a dielectric-dependent hybrid with spin–orbit coupling gives the Pb₀.₅Sr₀.₅SnO₃/Ba₀.₅Sr₀.₅Zr₀.₇₅Sn₀.₂₅O₃ interface grown on SrHf₀.₇₅Ti₀.₂₅O₃(001) a VBO (Pb0.5Sr0.5SnO3 − Ba0.5Sr0.5Zr0.75Sn0.25O3) of 1.00 eV, a calculated bandgap of Pb0.5Sr0.5SnO3 of 3.32 eV and a calculated bandgap of Ba₀.₅Sr₀.₅Zr₀.₇₅Sn₀.₂₅O₃ of 6.15 eV. r2SCAN+rVV10 with HSE06 band edges gives the barium selenide (100)/Ca₃VN₃(100) interface a VBO (BaSe − Ca₃VN₃) of -1.49 eV and a CBO (BaSe − Ca₃VN₃) of -0.729 eV. r2SCAN+rVV10 with HSE06 band edges predicts that the CaMg₂Sb₂(0001)/gallium arsenide (111)B interface has a VBO (CaMg₂Sb₂ − GaAs) of -0.435 eV and a CBO (CaMg₂Sb₂ − GaAs) of -0.567 eV. r2SCAN+rVV10 predicts that indium(I) iodide (001) grown on tetragonal barium titanate (110), lattice match 2 has a work of separation (WoS) of 0.608 J/m^2, a minimum interfacial distance of 2.16 angstrom and an interface dipole potential step ΔV of 0.605 eV. r2SCAN+rVV10 predicts that TbZn(111) grown on titanium(0001) has a work of separation (WoS) of 2.95 J/m^2, a minimum interfacial distance of 2.71 angstrom and a contact potential difference (CPD) of -0.911 eV. a dielectric-dependent hybrid with spin–orbit coupling predicts that the Ba₀.₅Pb₀.₅Hf₀.₅Sn₀.₅O₃/SrHf₀.₂₅Zr₀.₇₅O₃ interface grown on Ca₀.₅Pb₀.₅HfO₃(001) (remark: this method failed a lab check: barrier for electrons) has a CBO (SrHf0.25Zr0.75O3 − Ba0.5Pb0.5Hf0.5Sn0.5O3) of 0.841 eV. HSE06 with spin–orbit coupling gives InAs/AlAs0.375Sb0.625 on In0.6875Al0.3125As(001) a CBO (AlAs₀.₃₇₅Sb₀.₆₂₅ − InAs) of 1.15 eV, a VBO (InAs − AlAs₀.₃₇₅Sb₀.₆₂₅) of 0.0262 eV, a calculated bandgap of InAs of 0.318 eV and a calculated bandgap of AlAs₀.₃₇₅Sb₀.₆₂₅ of 1.49 eV. r2SCAN+rVV10 with HSE06 band edges predicts that Cmcm KCuO2(010) on Fm-3m NaBr(100) has a VBO (KCuO₂ − NaBr) of 2.24 eV and a CBO (KCuO₂ − NaBr) of -0.155 eV. r2SCAN+rVV10 with HSE06 band edges predicts that the 2D heterostructure lead iodide/molybdenum disulfide (remark: this method failed a lab check: barrier for holes) has a VBO (MoS₂ − PbI₂) of 0.560 eV. r2SCAN+rVV10 predicts that AuSn(10-10) grown on Sr₃Ti₂O₇(001) has a minimum interfacial distance of 2.10 angstrom and an interface dipole potential step ΔV of 2.64 eV. r2SCAN+rVV10 with HSE06 band edges gives Fm-3m Pd(111) on Fm-3m ZrO2(111) (remark: this method failed a lab check: a barrier's change between two metals on one substrate) an electron barrier height of 2.22 eV and a hole barrier height of 2.77 eV. r2SCAN+rVV10 gives palladium(111) grown on B₁₃C₂(0001) a work of separation (WoS) of 4.60 J/m^2, a minimum interfacial distance of 2.05 angstrom and a contact potential difference (CPD) of -0.0225 eV. r2SCAN+rVV10 with HSE06 band edges predicts that the 2D heterostructure tin diselenide/molybdenum diselenide (remark: this method failed a lab check: barrier for holes) has a VBO (MoSe₂ − SnSe₂) of 0.866 eV. r2SCAN+rVV10 predicts that P-4m2 AlGaAs2(100) [zincblende (110)] on Fm-3m PbSe(100) has a work of separation (WoS) of 0.501 J/m^2, a minimum interfacial distance of 2.43 angstrom and an interface dipole potential step ΔV of 1.11 eV. r2SCAN+rVV10 with HSE06 band edges gives the Pd₂B(010)/SrCaSi(100) contact (remark: this method failed a lab check: a barrier's change between two metals on one substrate) an electron barrier height of 0.624 eV and a hole barrier height of 0.217 eV. r2SCAN+rVV10 gives P4/nmm Bi2OS2(001) on F-43m InSb(110) a work of separation (WoS) of 0.259 J/m^2, a minimum interfacial distance of 3.56 angstrom and an interface dipole potential step ΔV of 0.143 eV. HSE06 with spin–orbit coupling gives the gallium arsenide/germanium interface grown on GaAs(110) (remark: this method failed a lab check: barrier for electrons) a CBO (Ge − GaAs) of -0.0105 eV. Experiment gives the interface of Ge with GaAs a conduction band offset of 0.27 eV (GaAs's edge is the higher). r2SCAN+rVV10 with HSE06 band edges predicts that the 2D heterostructure germanium monohydride/zirconium nitride bromide (remark: this method failed a lab check: barrier for holes) has a VBO (ZrNBr − GeH) of -1.89 eV. r2SCAN+rVV10 with HSE06 band edges gives the KHgF₃(100)/potassium chloride (100) interface a VBO (KHgF₃ − KCl) of 0.771 eV and a CBO (KHgF₃ − KCl) of -3.66 eV. r2SCAN+rVV10 gives Pa-3 PtAs2(100) on Pnnm FeSe2(101) a work of separation (WoS) of 1.70 J/m^2, a minimum interfacial distance of 2.38 angstrom and an interface dipole potential step ΔV of 0.496 eV. r2SCAN+rVV10 with HSE06 band edges predicts that the trigonal silicon nitride (10-10)/copper gallium diselenide (110) interface has a VBO (Si₃N₄ − CuGaSe₂) of -0.955 eV and a CBO (Si₃N₄ − CuGaSe₂) of 3.82 eV. r2SCAN+rVV10 with HSE06 band edges predicts that the calcium telluride (100)/CaMg₂Bi₂(10-11) interface has a VBO (CaTe − CaMg₂Bi₂) of -1.58 eV and a CBO (CaTe − CaMg₂Bi₂) of -0.131 eV. r2SCAN+rVV10 with HSE06 band edges predicts that the rhenium(10-10)/aluminum tetraoxycarbide (010) contact (remark: this method failed a lab check: a barrier's change between two metals on one substrate) has an electron barrier height of 1.70 eV and a hole barrier height of 3.50 eV. r²SCAN gives BiTi on amorphous ZrO2 (remark: a learned potential made the glass; this method failed a lab check: effective work function on HfO₂) a gate electrode EWF of 3.91 eV.